Simulation summary

scalar-relativistic MP2 predicts that an isolated pair of neutral Si and Cr atoms (lowest electronic state found, spin-unrestricted) (remark: unlike r2SCAN's) has a net number of unpaired electrons at 0.3 Å of 0.00, a net number of unpaired electrons at 0.8 Å of 2, a net number of unpaired electrons at 0.9 Å of 0.00, a net number of unpaired electrons at 1.1 Å of 2 and a net number of unpaired electrons at 1.6 Å of 2.
scalar-relativistic MP2 gives a free pair of neutral ruthenium and rhodium atoms (spin treatment: unrestricted, state: lowest found) (remark: less sure, as one determinant describes the pair poorly; unlike r2SCAN's) a net number of unpaired electrons at 1.8 Å of 1.